DFT results

Calculations on the neutral V<sub>La</sub> defect in ZnRh<sub>4</sub>La<sub>2</sub>Ge<sub>3</sub> (space group P-4m2, no. 115) (supercell size: 30 atoms) with r2SCAN yield a density of states within about 0.4 eV of the Fermi level of 0.530 states/eV per atom.
Calculations on the (11-20) facet of GaIn<sub>2</sub>NSb<sub>2</sub> (space group P3m1, no. 156) (t<sub>film</sub> = 8.2 Å) with PBEsol yield an electron affinity of 4.38 eV.
With optB88-vdW, we obtain for the Sn<sub>Ni</sub> defect in Ni<sub>3</sub>N (space group P6<sub>3</sub>22, no. 182) (1 of 18 replaced) (remark: doubtful: it includes the strain energy of another functional's geometry) a substitution energy of 1.51 eV.
With HSE12s, we obtain for a (100) surface slab of WTa<sub>2</sub>B<sub>2</sub> (thickness ≈ 12 Å, indices referred to the ordered cell) a theoretical band gap of 0.00 eV.
Calculations on the Li<sub>Pd</sub> defect in Zn<sub>2</sub>Pd<sub>3</sub>Hf<sub>3</sub> (space group P6<sub>3</sub>/mcm, no. 193) (1 of 12 replaced) with PBEsol yield a density of states within about 0.4 eV of the Fermi level of 0.629 states/eV per atom.
Calculations on a (101) surface slab of Cu<sub>3</sub>AgPd<sub>2</sub> (~8 Å thick ({310} of the parent cubic lattice), outermost Cu replaced by Ni) with HISS yield a work function of 4.28 eV.
Calculations on Ni<sub>2</sub>Co<sub>5</sub>Mn (space group P4/mmm, no. 123) with r2SCAN yield a lattice constant a of 3.480 Å and a lattice constant c of 7.321 Å.
Calculations on the (101) facet of Cu<sub>2</sub>LaP<sub>2</sub> (space group I4/mmm, no. 139) (t<sub>film</sub> = 11.0 Å) with r2SCAN+SOC yield a work function of 4.85 eV.
With r2SCAN, we obtain for a neutral Mo vacancy in VMo2NbO8 (space group Cmmm) (24-atom cell) (remark: not the ground state) a density of states within about 0.4 eV of the Fermi level of 0.288 states/eV per atom, a spin polarisation near the Fermi level of 53.16 %, a net spin moment of the cell of 3.998 μB and a largest spin moment on one atom of 1.504 μB.
Calculations on the neutral Ga<sub>i</sub> defect in Ga<sub>2</sub>Cu<sub>3</sub>Sc (space group P6<sub>3</sub>/mmc, no. 194) (supercell size: 36 atoms) with PBEsol yield a density of states within about 0.4 eV of the Fermi level of 0.335 states/eV per atom.
Calculations on the (101) surface of Ca3Mg4 (space group I4/mmm) (11.1 Å film) with PBEsol (remark: doubtful) yield a density of states within about 0.2 eV of the Fermi level of 0.761 states/eV per atom.
Calculations on CuAg<sub>3</sub> (space group P4/nmm, no. 129) with EAM (force field) yield an elastic constant C44 of 52.03 GPa, a Poisson's ratio (Hill average) of 0.368, a longitudinal speed of sound in a polycrystal of 3.942 km/s, a transverse speed of sound in a polycrystal of 1.802 km/s and an elastic Debye temperature of 241.3 K.
With r2SCAN, we obtain for PbGa<sub>2</sub>V<sub>8</sub>Si (space group I4/mmm, no. 139) a density of states within about 0.4 eV of the Fermi level of 0.700 states/eV per atom and an energy of mixing from V4GaPb and V4GaSi in the P4/mmm structure of 47.23 meV/atom.
Calculations on Fe2Zr2CSi2 (space group C2/m) with PBEsol yield a lattice constant a of 10.02 Å, a lattice constant b of 3.689 Å, a lattice constant c of 6.384 Å, a density of 6.459 g/cm³, a mean distance to the nearest neighbour of 2.075 Å and a β of the conventional cell of 127.9 °.
With TASK, we obtain for AlLi<sub>2</sub>SrSe<sub>4</sub> (space group I222, no. 23) a density of states within about 0.4 eV of the Fermi level of 0.707 states/eV per atom.
Calculations on the Zr<sub>Sc</sub> defect in Ga<sub>2</sub>Cu<sub>2</sub>ScY (space group P-3m1, no. 164) (1 of 6 replaced) with optPBE-vdW yield a density of states within about 0.4 eV of the Fermi level of 0.595 states/eV per atom.
Calculations on the La<sub>Lu</sub> defect (7-fold site) in TaLu<sub>3</sub>O<sub>7</sub> (space group C222<sub>1</sub>, no. 20) (1 of 12 replaced) with PBEsol yield a substitution energy of 0.35 eV.
Calculations on the Co<sub>Ge</sub> defect in GeS<sub>2</sub> (space group P4<sub>2</sub>/nmc, no. 137) (1 of 8 replaced) with vdW-DF-cx (remark: doubtful: it includes the strain energy of another functional's geometry) yield a substitution energy of 1.08 eV.
With r2SCAN+D3(BJ), we obtain for the Br<sub>S</sub> defect (next to 1 Nb and 2 Ta) in WNb<sub>2</sub>TaS<sub>8</sub> (space group Pmm2, no. 25) (1 of 16 replaced) a density of states within about 0.4 eV of the Fermi level of 0.400 states/eV per atom.
With PBEsol+D3, we obtain for MgCu3O4 (space group Pm-3m) (remark: doubtful: it includes the strain energy of another functional's geometry) a formation energy of -1.06 eV per atom.
With HSE06, we obtain for a neutral Ta vacancy (next to 8 Ta) in Ta3W (space group P4/mmm) (32-atom cell) a density of states within about 0.4 eV of the Fermi level of 0.839 states/eV per atom.
With r2SCAN, we obtain for NbCuK<sub>2</sub>Se<sub>4</sub> (space group Fddd, no. 70) a volume of 29.5 Å³ per atom.
With PBEsol, we obtain for FeZrScSiGe (space group Cm, no. 8) a volume of 16.0 Å³ per atom.
Calculations on a (001) surface slab of GaNbF<sub>6</sub> (ca. 13 Å thick, in the ordered crystal's own setting, outermost F sites occupied by Br) with HSE06 yield an electron affinity of 4.05 eV.